Compound	System	Functional	Remark	Adsorption energy before reaction (negative if bound) [eV]
clean Si(111)-2×2 with adatoms	reaction PH3(g) → PH2* + H* (dissociative adsorption; PH2 goes to the Si rest atom and H to the Si adatom) at an adatom and the nearest rest atom (bare Si and bare Si), 1.54 nm² cell	HSE06-D3(BJ)//r2SCAN+rVV10	not checked against measurements; the path was followed in a higher electronic state; the surface has already gained unpaired spins	-0.84